Calculated properties

Formula	Case	Functional	Remark	ΔG$_{TS2}$ relative to the free reactants (Si-Br breaking, T = 25 °C) [kJ/mol]
the aqueous cleavage of the Si-Br bond of SiH3-Br by F⁻	3 further explicit waters, etchant at 1 mol/L, associative path	DLPNO-CCSD(T)/CBS//B3LYP-D4 plus ωB97M-V/SMD solvation	this method missed its lab check; no saddle was found, so a constrained structure stands in for it	-35.2